First-principles data

transition state of the gas-phase ligand exchange Ir(acac)(CO)2 + AlH(CH3)2 → IrH(CO)2 + Al(acac)(CH3)2, singlet path, step 2 of 2; acac: acetylacetonate by ωB97X-D3(BJ) -> Ir–O distance (bond broken in the reaction) 2.07 Å, bond order (Mayer) of the Ir–O bond broken on going from reactants to products 0.33, Al–H distance (bond broken in the reaction) 2.09 Å, bond order (Mayer) of the Al–H bond broken on going from reactants to products 0.21, Ir–H distance (bond formed in the reaction) 1.66 Å, Mayer bond order for the iridium–hydrogen bond established in the course of the reaction 0.67
gas-phase protolysis Ir(acac)(cod) + CH3CH(CH3)OH → Ir(CH3CH(CH3)O)(cod) + Hacac, Hacac: acetylacetone (enol), acac: acetylacetonate, cod: 1,5-cyclooctadiene by ωB97X-D3(BJ) -> Ir–O internuclear separation for the new bond in the first-listed product 1.98 Å, Mayer bond index for the Ir-O bond formed in the first product 0.70, net atomic charge of Ir in the first product by Hirshfeld partitioning 0.22 e, interatomic distance R(H-O) of the newly created bond in the second product 1.01 Å, Mayer bond order of the new H-O bond in the second product 0.86
transition state of the gas-phase silylation Ir(acac)(CO)2 + Si2Cl6 → Ir(SiCl3)(CO)2 + SiCl3OC(CH3)(CHC(CH3)(O)), singlet path; acac: acetylacetonate by ωB97X-D3(BJ) -> interatomic distance R(Ir-O) of the cleaving bond 2.11 Å, order of the breaking iridium-oxygen bond from Mayer analysis 0.30, breaking-bond distance r(Si–Si) 3.25 Å, breaking Si···Si Mayer bond order 0.21, distance between the Ir and Si atoms of the bond being made 3.58 Å, Mayer bond order between the bond-forming Ir and Si atoms 0.00